Simulation summary

According to r2SCAN+U, Cu2MoO4 [I41/a] has a magnetic moment per atom of 0.00 μB/atom. At the r2SCAN meta-GGA level, α-selenium(IV) oxide shows a magnetic moment per atom of 0.00 μB/atom. According to r2SCAN meta-GGA, Ti<sub>3</sub>Be<sub>7</sub>Si<sub>2</sub> [C2, monoclinic] has a magnetic moment per atom of 0.00 μB/atom. According to r2SCAN meta-GGA, VN (vanadium mononitride) [R3m, rhombohedral] (remark: the magnetic order is undecided) has a magnetic moment per atom of 0.00 μB/atom.